Simulation summary

TiSnSi₂O₈ (P3, trigonal) (ordered P3 structure with 100% unlike-atom pairs) was studied in DFT-r2SCAN (remark: doubtful: it includes the strain energy of another functional's geometry), where its energy relative to the P3 ordering with 25% unlike pairs equals -10.82 meV/atom.